the reaction CH3* → CH2* + H* on Si-terminated tetragonal MoSi2(112) precovered with 6.5 CH3 per nm² (surface cell area 1.24 nm²) was studied in r²SCAN+rVV10//rev-vdW-DF2 (remark: the same calculation in rev-vdW-DF2 missed its lab check on clean surfaces' barriers; the surface itself rearranges; the layer rearranges into a higher form than its reference, and a lower one may exist; the layer has a lower arrangement that the search missed; may include a further rebuilding of the surface), where its intrinsic activation energy of the surface step, from the adsorbed reactant equals 0.29 eV.
Within RPBE//rev-vdW-DF2, the reaction Ru(cymene)(tmm)* → Ru(CH2C(CH)CH2)(cymene)* + H* on Ru(0001) precovered with 7.5 NH per nm² (1.59 nm² cell, cymene: p-cymene, tmm: trimethylenemethane) (remark: the layer has a lower arrangement that the search missed; the reactant is unbound in this method, so this means little) is found to have an intrinsic activation energy of the surface step, from the adsorbed reactant of 1.60 eV.
Within optB88-vdW//rev-vdW-DF2, the reaction Al(CH3)2Cl* → Al(CH3)2* + Cl* on Al-terminated θ-CuAl2(001) precovered with 1.1 iPr-amd per nm² (1.83 nm² cell, iPr-amd: N,N'-diisopropylacetamidinate) (remark: the same calculation in rev-vdW-DF2 missed its lab check on clean surfaces' barriers) is found to have an intrinsic activation energy of the surface step, from the adsorbed reactant of 0.22 eV and a TS energy vs. gas-phase reactant of -1.27 eV.
the bond scission of adsorbed Mo(CH2CHCHCH2)2 that gives Mo(CH2CHCHCH2)(CH2CHCHCH)* and H* on molybdenum (110) was studied in r²SCAN+rVV10//rev-vdW-DF2 (remark: the same calculation in rev-vdW-DF2 missed its lab check), where its intrinsic activation energy of the surface step, from the adsorbed reactant equals 0.63 eV.
the reaction NiCp(NO)* → Ni(cyclo[CCHCHCHCH])(NO)* + H* on Si-terminated NiSi2(111) precovered with 5.2 I per nm² (1.15 nm² cell) was studied in r²SCAN+rVV10//rev-vdW-DF2 (remark: the same calculation in rev-vdW-DF2 missed its lab check on clean surfaces' barriers; an adsorbed state may be short-lived), where its intrinsic activation energy of the surface step, from the adsorbed reactant equals 1.38 eV.
Within optB88-vdW//rev-vdW-DF2, the splitting of adsorbed MoCl3 into adsorbed MoCl2 and one chlorine adatom on Si-terminated Mo3Si(110) with silicon predeposited at an areal density of 17.7 atoms/nm² (surface cell area 1.35 nm²) (remark: the same calculation in rev-vdW-DF2 missed its lab check on clean surfaces' barriers; the surface itself rearranges; an adsorbed state may be short-lived; the search may have missed a lower arrangement of the layer) is found to have an intrinsic activation energy of the surface step, from the adsorbed reactant of 0.13 eV and an ETS − E(separately adsorbed products) of 0.76 eV.
Within rev-vdW-DF2, loss of a C atom from CH3C* to the Al/Ru-terminated RuAl(110) surface, leaving CH3* + C* (remark: this method missed its lab check) is found to have an intrinsic activation energy of the surface step, from the adsorbed reactant of 1.67 eV.
the reaction Pt(CH2)(CH3)2(Cp)* → Pt(CH3)2(Cp)* + CH2* on Pt(111) was studied in optB88-vdW//rev-vdW-DF2 (remark: the same calculation in rev-vdW-DF2 missed its lab check; an adsorbate's ring lies on the surface, and has nearly left its metal), where its intrinsic activation energy of the surface step, from the adsorbed reactant equals 0.30 eV.
Within rev-vdW-DF2, the reaction Rh(acac)(cod)* → Rh(cyclo[CH2CH2CHCHCH2CHCHCH])(acac)* + H* on Rh(211) precovered with 7.9 O per nm² (1.78 nm² cell, acac: acetylacetonate, cod: 1,5-cyclooctadiene) (remark: this method missed its lab check on clean surfaces' barriers; the surface itself rearranges; the barrier may be too high, as the path starts above the reactants' lowest state) is found to have an intrinsic activation energy of the surface step, from the adsorbed reactant of 1.16 eV.
the dissociation step *CH2CH → *CH2 + *CH on the (0001) facet of Ti5Si3 terminated by both Si and Ti was studied in r²SCAN+rVV10//rev-vdW-DF2 (remark: the same calculation in rev-vdW-DF2 missed its lab check; run without spin, with rev-vdW-DF2's change with spin added; the program warned about an electronic state), where its intrinsic activation energy of the surface step, from the adsorbed reactant equals 1.10 eV.
Within rev-vdW-DF2, the elementary step CH3CH2OH(ad) → CH2CH2OH(ad) + H(ad) on acac-modified Ir(111) (ligand density 3.1 nm⁻²) (1.61 nm² cell, acac: acetylacetonate) (remark: this method missed its lab check on clean surfaces' barriers; the layer has a lower arrangement that the search missed; the layer rearranges into a higher form than its reference, and a lower one may exist; the search may have missed a lower arrangement of the layer) is found to have an intrinsic activation energy of the surface step, from the adsorbed reactant of 1.12 eV and a TS energy vs. gas-phase reactant of 0.64 eV.
Within rev-vdW-DF2, the reaction AlH3(N(CH3)3)* → AlH3* + N(CH3)3* on Al-terminated γ-TiAl(110) precovered with 8.8 CH3 per nm² (1.37 nm² cell) (remark: this method missed its lab check on clean surfaces' barriers; the surface itself rearranges; the layer rearranges into a lower form than its reference; it may split as it lands; counts from the reactant's rearranged layer; the search may have missed a lower arrangement of the layer; may include a further rebuilding of the surface; the layer is metastable; only an estimate, as no saddle converged) is found to have an intrinsic activation energy of the surface step, from the adsorbed reactant of 0.65 eV.
Within optB88-vdW//rev-vdW-DF2, Al(C2H5)2(Cp)* ⟶ Al(C2H5)2* + (Cp)* on Al/Rh-terminated RhAl (110) (remark: the same calculation in rev-vdW-DF2 missed its lab check; an adsorbate's ring lies on the surface, and has nearly left its metal) is found to have an intrinsic activation energy of the surface step, from the adsorbed reactant of 0.58 eV.
Within r²SCAN+rVV10//rev-vdW-DF2, SiClF3* → SiClF2* + F* on the Si-terminated Mo5Si3(110) surface (remark: the same calculation in rev-vdW-DF2 missed its lab check; DFT didn't follow the whole path) is found to have an intrinsic activation energy of the surface step, from the adsorbed reactant of 0.83 eV and a TS energy vs. gas-phase reactant of 0.52 eV.
Within RPBE//rev-vdW-DF2, the reaction Sc(MeCp)3* → Sc(MeCp)2* + (MeCp)* on Al/Sc-terminated Al3Sc(111) precovered with 6.9 CH3 per nm² (surface cell area 2.03 nm²) (remark: only an estimate, as no saddle converged; the reactant is unbound in this method, so this means little) is found to have an intrinsic activation energy of the surface step, from the adsorbed reactant of 2.98 eV.
the dissociation of adsorbed SiH3CH3 into adsorbed CH3 and SiH3 on Si-terminated NbSi2(10-12) with 9.1 preadsorbed Cl atoms per nm² (surface cell area 1.53 nm²) was studied in optB88-vdW//rev-vdW-DF2 (remark: the same calculation in rev-vdW-DF2 missed its lab check on clean surfaces' barriers; the surface itself rearranges; an adsorbed state may be short-lived; the layer has a lower arrangement that the search missed; the layer rearranges into a lower form than its reference; the search may have missed a lower arrangement of the layer; may include a further rebuilding of the surface; only an estimate, as no saddle converged), where its intrinsic activation energy of the surface step, from the adsorbed reactant equals 1.69 eV.
Within r²SCAN+rVV10//rev-vdW-DF2, the reaction SiH2Cl2* → SiH2Cl* + Cl* on Ni-terminated δ-Ni2Si(100) (axes b < a < c) precovered with 22.9 Ni per nm² (1.05 nm² cell) (remark: the same calculation in rev-vdW-DF2 missed its lab check on clean surfaces' barriers; may include the slab's own magnetism; an adsorbed state may be short-lived; it may split as it lands; the path may rise further; only an estimate, as no saddle converged; further bonds break past the saddle) is found to have an intrinsic activation energy of the surface step, from the adsorbed reactant of 0.04 eV.
the reaction Ni(acac)2* → Ni(acac)* + acac* on Ni/Si-terminated NiSi(111) precovered with 2.6 H per nm² (1.54 nm² cell, acac: acetylacetonate) was studied in optB88-vdW//rev-vdW-DF2 (remark: the same calculation in rev-vdW-DF2 missed its lab check on clean surfaces' barriers; the layer rearranges into a higher form than its reference, and a lower one may exist; the path may rise further; only an estimate, as no saddle converged; DFT didn't follow the whole path), where its intrinsic activation energy of the surface step, from the adsorbed reactant equals 0.69 eV and its TS energy vs. gas-phase reactant equals -1.91 eV.
Within r²SCAN+rVV10//rev-vdW-DF2, bond scission in Mo(NH2)(CO)5* to give Mo(NH2)(CO)4* and CO* on a β-Mo2N(001) slab terminated by Mo and N atoms (remark: the same calculation in rev-vdW-DF2 missed its lab check; only an estimate, as no saddle converged) is found to have an intrinsic activation energy of the surface step, from the adsorbed reactant of 0.10 eV.
Within RPBE//rev-vdW-DF2, AlH2* → AlH* + H* over the clean Al-terminated D023-ZrAl3(110) surface is found to have an intrinsic activation energy of the surface step, from the adsorbed reactant of 0.27 eV.
Within optB88-vdW//rev-vdW-DF2, the surface reaction SiHCl3* → SiCl3* + H* on the silicon-terminated (111) face of C54-phase TiSi2 at an initial CH3CH(CH3)O coverage of 4.4 per nm² (surface cell area 1.36 nm²) (remark: the same calculation in rev-vdW-DF2 missed its lab check on clean surfaces' barriers; the surface itself rearranges; the layer rearranges into a lower form than its reference; the layer has a lower arrangement that the search missed; the barrier may be too high, as the path starts above the reactants' lowest state; counts from the reactant's rearranged layer; the top may be too high, as its layer is in a higher form than the reactant's; the search may have missed a lower arrangement of the layer; the barrier may be too low, as DFT didn't follow the whole path) is found to have an intrinsic activation energy of the surface step, from the adsorbed reactant of 1.57 eV.
Within rev-vdW-DF2, CH3C(C)NH2(ads) → CH2C(C)NH2(ads) + H(ads) on CoSi2(110) with mixed Co/Si termination (remark: this method missed its lab check; the barrier may be too low, as DFT didn't follow the whole path) is found to have an intrinsic activation energy of the surface step, from the adsorbed reactant of 1.12 eV.
the reaction SiH2Cl2* → SiHCl2* + H* on Co/Si-terminated CoSi(100) precovered with 1.9 (Cp) per nm² (1.56 nm² cell) was studied in r²SCAN+rVV10//rev-vdW-DF2 (remark: the same calculation in rev-vdW-DF2 missed its lab check on clean surfaces' barriers; the slab's lower magnetic state isn't used), where its intrinsic activation energy of the surface step, from the adsorbed reactant equals 0.29 eV, its ETS − E(separately adsorbed products) equals 0.37 eV and its TS energy vs. gas-phase reactant equals -1.78 eV.
Within rev-vdW-DF2, SiHI(ads) → SiH(ads) + I(ads) on HfSi(210) (Si termination, b < c < a setting) (remark: this method missed its lab check) is found to have an intrinsic activation energy of the surface step, from the adsorbed reactant of 0.13 eV.
Al(CH3)2Cl* dissociation to Al(CH3)2* + Cl* on the Al/Ni termination of NiAl(110), Cp-precovered at 3.7 nm⁻² (surface cell area 1.64 nm²) was studied in rev-vdW-DF2 (remark: this method missed its lab check on clean surfaces' barriers; only an estimate, as no saddle converged), where its intrinsic activation energy of the surface step, from the adsorbed reactant equals 1.13 eV and its TS energy vs. gas-phase reactant equals 0.42 eV.
Within r²SCAN+rVV10//rev-vdW-DF2, Al(CH3)3Cl* → Al(CH3)3* + Cl* on the Al-terminated Ni2Al3(10-11) surface (remark: the same calculation in rev-vdW-DF2 missed its lab check; the saddle has no imaginary mode on a rigid slab; an earlier saddle may be higher) is found to have an intrinsic activation energy of the surface step, from the adsorbed reactant of 0.09 eV.
the reaction CH2CCHCCH* → CH2CCHCC* + H* on Sc/Si-terminated ScSi(010) (axes c < a < b) was studied in optB88-vdW//rev-vdW-DF2 (remark: the same calculation in rev-vdW-DF2 missed its lab check), where its intrinsic activation energy of the surface step, from the adsorbed reactant equals 1.48 eV and its TS energy vs. gas-phase reactant equals -2.14 eV.
Within r²SCAN+rVV10//rev-vdW-DF2, the elementary step SiH3Br* → SiH3* + Br* on the Si-terminated ZrSi2(021) surface, axes c < a < b (remark: the same calculation in rev-vdW-DF2 missed its lab check) is found to have an intrinsic activation energy of the surface step, from the adsorbed reactant of 0.17 eV and a TS energy vs. gas-phase reactant of -0.36 eV.
cyclo[CH2CHCHCHCHCHCHCH](ads) → cyclo[CHCHCHCHCHCHCHCH](ads) + H(ads) on Al/Cu-terminated CuAl(001) (η2 phase, axes b < c < a) was studied in optB88-vdW//rev-vdW-DF2 (remark: the same calculation in rev-vdW-DF2 missed its lab check), where its intrinsic activation energy of the surface step, from the adsorbed reactant equals 0.97 eV.
the reaction CH3C(C)C(C)CH3* → 2 CH3CC* on Ru/Si-terminated CsCl-type RuSi(110) precovered with 14.4 Si per nm² (surface cell area 0.97 nm²) was studied in rev-vdW-DF2 (remark: this method missed its lab check on clean surfaces' barriers; the surface itself rearranges; the layer rearranges into a higher form than its reference, and a lower one may exist; the barrier may be too low, as DFT didn't follow the whole path), where its intrinsic activation energy of the surface step, from the adsorbed reactant equals 3.40 eV.